Simulation summary

We ran r2SCAN on SrNdCuS$_3$ [Pnma, No. 62] and found that its electron density-of-states effective mass is 0.73 mₑ, its DOS effective mass m$_d$* for holes is 1.94 mₑ, its closest approach in energy of the next band to the lowest conduction band in the vicinity of the CBM is 0.25 eV, its minimum directional electron effective mass is 0.37 mₑ, its largest principal value of the conduction-band effective mass tensor is 1.05 mₑ and its abs(E$_c$↑ − E$_c$↓) is 0.00 eV.
We ran r²SCAN+rVV10 on ordered Mg$_{0.25}$Cd$_{0.25}$Zn$_{0.5}$S [I$\bar{4}$2m, No. 121] and found that its electron density-of-states effective mass is 0.22 mₑ, its DOS effective mass m$_d$* for holes is 2.33 mₑ, its closest approach in energy of the next band to the lowest conduction band in the vicinity of the CBM is 1.16 eV, its minimum directional electron effective mass is 0.22 mₑ, its largest principal value of the conduction-band effective mass tensor is 0.23 mₑ and its abs(E$_c$↑ − E$_c$↓) is 0.00 eV.
We ran r²SCAN+rVV10, without spin-orbit coupling, at 300 K on Sc$_2$TeS$_2$ [Immm, No. 71] and found that its electron density-of-states effective mass is 1.10 mₑ and its DOS effective mass m$_d$* for holes is 0.39 mₑ.
We ran r²SCAN+rVV10, without spin-orbit coupling, at 300 K on In$_2$TeS$_2$ [Cmc2$_1$, No. 36] and found that its electron density-of-states effective mass is 0.21 mₑ and its DOS effective mass m$_d$* for holes is 4.55 mₑ.
When La$_3$GaO$_6$ [Cmc2$_1$, No. 36] is calculated with r²SCAN+rVV10, the electron density-of-states effective mass is 0.67 mₑ, the DOS effective mass m$_d$* for holes is 8.26 mₑ, the closest approach in energy of the next band to the lowest conduction band in the vicinity of the CBM is 0.57 eV, the minimum directional electron effective mass is 0.61 mₑ, the largest principal value of the conduction-band effective mass tensor is 0.83 mₑ and the abs(E$_c$↑ − E$_c$↓) is 0.00 eV.
When ScGaO3 [P63cm] is calculated with r²SCAN+rVV10, the electron density-of-states effective mass is 0.45 mₑ, the DOS effective mass m$_d$* for holes is 8.55 mₑ, the closest approach in energy of the next band to the lowest conduction band in the vicinity of the CBM is 0.88 eV, the minimum directional electron effective mass is 0.43 mₑ, the largest principal value of the conduction-band effective mass tensor is 0.51 mₑ and the abs(E$_c$↑ − E$_c$↓) is 0.00 eV.
We ran r²SCAN+rVV10 on niningerite (magnesium monosulfide) and found that its electron density-of-states effective mass is 0.77 mₑ, its DOS effective mass m$_d$* for holes is 3.55 mₑ, its closest approach in energy of the next band to the lowest conduction band in the vicinity of the CBM is 1.32 eV, its minimum directional electron effective mass is 0.36 mₑ, its largest principal value of the conduction-band effective mass tensor is 0.36 mₑ and its abs(E$_c$↑ − E$_c$↓) is 0.00 eV.
We ran a calculation of effective masses (r²SCAN on HSE06's structure, without spin-orbit coupling) on Ba2HfO4 [I4/mmm] and found that its electron density-of-states effective mass is 0.56 mₑ, its DOS effective mass m$_d$* for holes is 4.95 mₑ, its average hole effective mass is 1.80 mₑ, its closest approach in energy of the next band to the lowest conduction band in the vicinity of the CBM is 0.15 eV, its minimum directional electron effective mass is 0.49 mₑ and its largest principal value of the conduction-band effective mass tensor is 0.78 mₑ.
When gittinsite (CaZrSi$_2$O$_7$) is calculated with r²SCAN+rVV10, the electron density-of-states effective mass is 3.90 mₑ, the DOS effective mass m$_d$* for holes is 4.97 mₑ, the closest approach in energy of the next band to the lowest conduction band in the vicinity of the CBM is 0.18 eV, the minimum directional electron effective mass is 2.30 mₑ, the largest principal value of the conduction-band effective mass tensor is 4.75 mₑ and the abs(E$_c$↑ − E$_c$↓) is 0.00 eV.
When zinc-blende beryllium polonide is calculated with r²SCAN+rVV10, the electron density-of-states effective mass is 0.90 mₑ, the DOS effective mass m$_d$* for holes is 1.20 mₑ, the closest approach in energy of the next band to the lowest conduction band in the vicinity of the CBM is 0.90 eV, the minimum directional electron effective mass is 0.36 mₑ, the largest principal value of the conduction-band effective mass tensor is 0.36 mₑ and the abs(E$_c$↑ − E$_c$↓) is 0.00 eV.
We ran a calculation of effective masses (r²SCAN on HSE06's structure, without spin-orbit coupling) on ordered MgGe$_{0.5}$Si$_{0.5}$N$_2$ [Pmn2$_1$, No. 31] and found that its electron density-of-states effective mass is 0.32 mₑ, its DOS effective mass m$_d$* for holes is 4.53 mₑ, its average hole effective mass is 1.61 mₑ, its closest approach in energy of the next band to the lowest conduction band in the vicinity of the CBM is 1.63 eV, its minimum directional electron effective mass is 0.23 mₑ and its largest principal value of the conduction-band effective mass tensor is 0.40 mₑ.
We ran r2SCAN on CdZn$_2$O$_3$ [Cmc2$_1$, No. 36] and found that its electron density-of-states effective mass is 0.14 mₑ, its DOS effective mass m$_d$* for holes is 2.58 mₑ, its closest approach in energy of the next band to the lowest conduction band in the vicinity of the CBM is 4.28 eV, its minimum directional electron effective mass is 0.15 mₑ, its largest principal value of the conduction-band effective mass tensor is 0.16 mₑ and its abs(E$_c$↑ − E$_c$↓) is 0.00 eV.
When GaAlN2 [P3m1] is calculated with a calculation of effective masses (r²SCAN on HSE06's structure, without spin-orbit coupling), the electron density-of-states effective mass is 0.25 mₑ, the DOS effective mass m$_d$* for holes is 2.80 mₑ, the average hole effective mass is 1.68 mₑ, the closest approach in energy of the next band to the lowest conduction band in the vicinity of the CBM is 2.75 eV, the minimum directional electron effective mass is 0.25 mₑ and the largest principal value of the conduction-band effective mass tensor is 0.26 mₑ.
When Ca4ZnO5 [I4] is calculated with r²SCAN+rVV10, the electron density-of-states effective mass is 0.44 mₑ, the DOS effective mass m$_d$* for holes is 14.33 mₑ, the closest approach in energy of the next band to the lowest conduction band in the vicinity of the CBM is 1.94 eV, the minimum directional electron effective mass is 0.44 mₑ, the largest principal value of the conduction-band effective mass tensor is 0.46 mₑ and the abs(E$_c$↑ − E$_c$↓) is 0.00 eV.
When HP-bismuth sesquioxide [P31c, No. 159] is calculated with r2SCAN, the electron density-of-states effective mass is 0.34 mₑ, the DOS effective mass m$_d$* for holes is 2.72 mₑ, the closest approach in energy of the next band to the lowest conduction band in the vicinity of the CBM is 0.32 eV, the minimum directional electron effective mass is 0.33 mₑ, the largest principal value of the conduction-band effective mass tensor is 0.39 mₑ and the abs(E$_c$↑ − E$_c$↓) is 0.00 eV.
When Li2ZrS3 [C2/m] is calculated with r²SCAN+rVV10, the electron density-of-states effective mass is 0.69 mₑ, the DOS effective mass m$_d$* for holes is 2.97 mₑ, the closest approach in energy of the next band to the lowest conduction band in the vicinity of the CBM is 0.55 eV, the minimum directional electron effective mass is 0.43 mₑ, the largest principal value of the conduction-band effective mass tensor is 1.53 mₑ and the abs(E$_c$↑ − E$_c$↓) is 0.00 eV.